At the r2SCAN level, Cr_Al in RhAl (Pm-3m) (rich limits from the elemental reference phases or the onset of spontaneous vacancy formation, neglecting secondary compound phases) (remark: not checked against measurements) shows a solution energy of Cr under Rh-rich conditions, relative to bulk Cr of -0.27 eV and a solution energy of Cr under Al-rich conditions, relative to bulk Cr of 1.51 eV.
According to PBEsol on r²SCAN geometries, Ca_Sc in ScAl (Pm-3m) (rich limits from the elemental reference phases or the onset of spontaneous vacancy formation, neglecting secondary compound phases) (remark: not checked against measurements) has a solution energy of Ca under Sc-rich conditions, relative to bulk Ca of 0.83 eV and a solution energy of Ca under Al-rich conditions, relative to bulk Ca of -0.10 eV.
According to PBEsol on r²SCAN geometries, Ga on Si's site in Mo3Si (Pm-3n) (rich limits set by the pure elements or spontaneous vacancies, ignoring other compounds) (remark: not checked against measurements) has a solution energy of Ga under Mo-rich conditions, relative to bulk Ga of -0.83 eV and a solution energy of Ga under Si-rich conditions, relative to bulk Ga of 0.65 eV.
At the optB86b-vdW on r²SCAN geometries level, interstitial Be in Pd2Si (P-62m) (remark: not checked against measurements) shows a solution energy of Be relative to bulk Be of -0.10 eV.
At the DD-PBE0 on r²SCAN geometries level, an extra Cs atom in porous OSG (SiCOH) with CH3:Si = 2:3 (net charge +1, Fermi energy at midgap, cell average over ground-state sites) (remark: not checked against measurements; the glass is a bond-switching model) shows a solution energy (atomic Cs reference) of -3.44 eV.
At the r2SCAN level, an extra Ta atom in amorphous Ti38B25N37 (relaxed from the largest voids, mean over sites) (remark: not checked against measurements; a learned potential made the glass; the glass settled further at some sites) shows a solution energy referenced to bulk Ta of -0.21 eV.
According to PBEsol on r²SCAN geometries, Nb_Ti in TiC (Fm-3m) (rich limits from the elemental reference phases or the onset of spontaneous vacancy formation, neglecting secondary compound phases) (remark: not checked against measurements) has a solution energy of Nb under Ti-rich conditions, relative to bulk Nb of -0.97 eV and a solution energy of Nb under C-rich conditions, relative to bulk Nb of -1.64 eV.
At the DD-PBE0 on r²SCAN geometries level, a single Rh interstitial in amorphous sp² BN (net charge +2, Fermi energy at midgap, cell average over ground-state sites) (remark: not checked against measurements; the glass is a bond-switching model; the glass settled further in some cells) shows a solution energy (atomic Rh reference) of -1.85 eV.
At the PBEsol on r²SCAN geometries level, an extra Ni atom in amorphous La2Si2O7 (charge -1, Fermi level at mid-gap, mean over cells' lowest sites) (remark: not checked against measurements; a learned potential made the glass) shows a solution energy referenced to bulk Ni of 3.52 eV and a solution energy (atomic Ni reference) of -1.94 eV.
According to PBEsol on r²SCAN geometries, La_Hf in Hf (P6_3/mmc) (remark: not checked against measurements) has a solution energy of La relative to bulk La of 1.00 eV.
At the optB86b-vdW on r²SCAN geometries level, Ge on Ni's site in Ni2Al3 (P-3m1) (remark: not checked against measurements) shows a defect formation energy of dissolved Ge, chemical potentials fixed by bulk Ge and bulk Ni of 2.04 eV.
At the r²SCAN+rVV10 on rescaled r²SCAN geometries level, Ar_i in TaN (P-6m2) (Ar replaces N and the displaced N goes off-lattice (lowest-energy site), 6 Ta/4 N neighbours, vs. Ar gas) (remark: not checked against measurements; the small cell strains the interstitial, raising its energy; a lower, broken-up form of the interstitial isn't counted) shows a solution energy without ZPE correction of 16.99 eV and a zero-point-corrected dissolution energy (zero-point term from r²SCAN) of 17.07 eV.
At the optB86b-vdW on r²SCAN geometries level, Sn_Ir in IrSi (Pnma) (rich limits from the elemental reference phases or the onset of spontaneous vacancy formation, neglecting secondary compound phases) (remark: not checked against measurements) shows a solution energy of Sn under Ir-rich conditions, relative to bulk Sn of 2.04 eV and a solution energy of Sn under Si-rich conditions, relative to bulk Sn of 0.74 eV.
According to r2SCAN, Y on V's site in V2AlC (P63/mmc) (remark: not checked against measurements) has a defect formation energy of dissolved Y, chemical potentials fixed by bulk Y and bulk V of 2.43 eV.
According to optB86b-vdW on r²SCAN geometries, Ti on Ru's site in RuSi (Pm-3m) (rich limits set by the pure elements or spontaneous vacancies, ignoring other compounds) (remark: not checked against measurements) has a solution energy of Ti under Ru-rich conditions, relative to bulk Ti of 0.56 eV and a solution energy of Ti under Si-rich conditions, relative to bulk Ti of -0.05 eV.
At the r²SCAN+rVV10 on rescaled r²SCAN geometries level, He_i in MoN (Pnma) (lowest-energy site, He coordinated by 4 N and 3 Mo, relative to He gas) (remark: not checked against measurements; the defect's cell may have distorted, which slightly raises its energy) shows a solution energy without ZPE correction of 4.22 eV and a zero-point-corrected dissolution energy (zero-point term from r²SCAN) of 4.38 eV.
At the r2SCAN level, a vanadium atom occupying a titanium lattice site in TiSi2 (Cmcm) (rich limits from the elemental reference phases or the onset of spontaneous vacancy formation, neglecting secondary compound phases) (remark: not checked against measurements) shows a solution energy of V under Ti-rich conditions, relative to bulk V of 0.68 eV and a solution energy of V under Si-rich conditions, relative to bulk V of -0.73 eV.
According to DD-PBE0 on r²SCAN geometries, Co_i in amorphous MgAl2O4 (net charge +3, Fermi energy at midgap, cell average over ground-state sites) (remark: not checked against measurements; a learned potential made the glass) has a solution energy (atomic Co reference) of -0.75 eV.
At the optB86b-vdW on r²SCAN geometries level, Fe on Ni's site in Ni3Si (Pm-3m) (rich limits set by the pure elements or spontaneous vacancies, ignoring other compounds) (remark: not checked against measurements) shows a solution energy of Fe under Ni-rich conditions, relative to bulk Fe of 0.58 eV and a solution energy of Fe under Si-rich conditions, relative to bulk Fe of -0.02 eV.
At the optB86b-vdW on r²SCAN geometries level, Cd_Mo in Mo3Al (Pm-3n) (remark: not checked against measurements) shows a defect formation energy of dissolved Cd, chemical potentials fixed by bulk Cd and bulk Mo of 2.57 eV.
At the HSE06 on r²SCAN geometries level, a-SiOₓ with x = 1.75 and one extra Ir atom (net charge -1, Fermi energy at midgap, cell average over ground-state sites) (remark: not checked against measurements; the glass is a bond-switching model) shows a solution energy (atomic Ir reference) of -3.66 eV.
According to PBEsol on r²SCAN geometries, W_Mo in MoP (P-6m2) (rich limits from the elemental reference phases or the onset of spontaneous vacancy formation, neglecting secondary compound phases) (remark: not checked against measurements) has a solution energy of W under Mo-rich conditions, relative to bulk W of 0.50 eV and a solution energy of W under P-rich conditions, relative to bulk W of -1.02 eV.
At the HSE06 on r²SCAN geometries level, interstitial Zn in amorphous SiBCN containing 8% H (net charge +2, Fermi energy at midgap, cell average over ground-state sites) (remark: not checked against measurements; the glass is a bond-switching model; charge or spin leaves the guest in some cells; the guest binds to a flaw of the glass in some cells; the glass settled further in some cells) shows a solution energy (atomic Zn reference) of -0.34 eV.
At the r2SCAN level, I bound to the Al vacancy in TiAl3 (I4/mmm) (symmetry-distinct Al site of lowest energy, 4 I–Ti and 8 I–Al contacts, vacancy creation included, I2 gas and elemental Al as reservoirs) (remark: not checked against measurements) shows a solution energy without ZPE correction of 2.25 eV and a heat of solution with zero-point correction of 2.27 eV.
According to optB86b-vdW on r²SCAN geometries, Ga_V in VN (P-6m2) (remark: not checked against measurements) has a defect formation energy of dissolved Ga, chemical potentials fixed by bulk Ga and bulk V of 4.77 eV.
At the r²SCAN+rVV10 level, one Ar atom in amorphous Zr2Al2O7 (at one cell's lowest site, centred 2.5 Å from the nearest atom of the undisturbed glass, closest contact Ar to O 2.64 Å) (remark: not checked against measurements; a learned potential made the glass) shows a gas insertion energy E_ins (w.r.t. the free gas, negative for binding) of 1.08 eV and a zero-point energy (ZPE) contribution to the energy of solution of 0.04 eV.
At the PBEsol on r²SCAN geometries level, Os on W's site in WSi2 (I4/mmm) (remark: not checked against measurements; may not be converged with the cell's size) shows a defect formation energy of dissolved Os, chemical potentials fixed by bulk Os and bulk W of 0.84 eV.
According to PBEsol on rescaled r²SCAN geometries, Cl_i in HfB2 (P6/mmm) (most stable configuration, Cl chemical potential from HCl (reactant) and H2 (product)) (remark: not checked against measurements) has a solution energy without ZPE correction of 12.80 eV and a zero-point-corrected dissolution energy (zero-point term from r²SCAN) of 12.85 eV.
According to r2SCAN, Ru_i in amorphous La2Hf2O7 (charge state 0, averaged over the lowest-energy site in each cell) (remark: not checked against measurements; a learned potential made the glass) has a solution energy referenced to bulk Ru of 2.91 eV and a solution energy (atomic Ru reference) of -3.37 eV.
At the PBEsol on r²SCAN geometries level, Nb_i in HfN (Fm-3m) (remark: not checked against measurements) shows a solution energy of Nb relative to bulk Nb of 11.31 eV.
According to r2SCAN, He_i in Ti5Si3 (P6_3/mcm) (most favorable site, He coordination: 3 Ti, reference state: He(g)) (remark: not checked against measurements) has a solution energy without ZPE correction of 2.27 eV and a heat of solution with zero-point correction of 2.35 eV.
According to r²SCAN+rVV10 on rescaled r²SCAN geometries, He bound to the Zr vacancy in ZrN (Fm-3m) (6-fold N-coordinated He, E_f(V_Zr) included, relative to He(g) and removed Zr in its elemental phase) (remark: not checked against measurements) has a solution energy without ZPE correction of 3.34 eV and a zero-point-corrected dissolution energy (zero-point term from r²SCAN) of 3.42 eV.